| crystal | symmetry | case | method | remark | result |
|---|---|---|---|---|---|
| Hf3Ni5(001) surface | No. 63 | - | r2SCAN meta-GGA | on the Ni side of (001), C next to Hf, H to Hf and Ni | r2SCAN E_act for surface dissociation of CH4 (gas-phase initial state) 0.679 eV; ETS for CH4 dissociation in r2SCAN 0.68 eV |
| CrNi2S4(110) surface | No. 74 | - | r2SCAN meta-GGA | on the NiCrS4 side of (110), C next to Cr, H to S | r2SCAN E_act for surface dissociation of CH4 (gas-phase initial state) 1.482 eV; energy barrier for CH4 dissociation from the molecularly adsorbed state (r²SCAN) 1.58 eV; ETS for CH4 dissociation in r2SCAN 1.48 eV; final-state energy for CH4 dissociation onto adjacent sites (r2SCAN) 1.04 eV |
| Dy2Pt3Si5 | Ibam | (101) surface | r2SCAN meta-GGA | on (101), next to Pt | r2SCAN E_act for surface dissociation of CH4 (gas-phase initial state) 1.203 eV; energy barrier for CH4 dissociation from the molecularly adsorbed state (r²SCAN) 1.45 eV; ETS for CH4 dissociation in r2SCAN 1.20 eV |
| LaY | P63/mmc | (10-12) surface | r2SCAN meta-GGA | on (10−12), next to La and Y | r2SCAN E_act for surface dissociation of CH4 (gas-phase initial state) 0.693 eV; ETS for CH4 dissociation in r2SCAN 0.69 eV; final-state energy for CH4 dissociation onto adjacent sites (r2SCAN) -0.95 eV |